Computed values

F2HO4PZr [P2, monoclinic]; r2SCAN; least direct gap in r2SCAN, from whose bands the model starts: 5.10 eV